We ran HSE06 on LaPdZn2 (space group R3m, no. 160) (remark: without LO-TO splitting) and found that its highest zone-center phonon frequency is 190 cm⁻¹.